DFT results

We ran AM05 on CsCl-type TiCu (remark: doubtful) and found that its energy relative to the P-6m2 phase is -133.1 meV per atom.
When GaSe (P6_3/mmc, #194) (B4-type starting model) is calculated with LDA (remark: doubtful: it includes the strain energy of another functional's geometry), the energy relative to the P-6m2 phase is 240.4 meV per atom.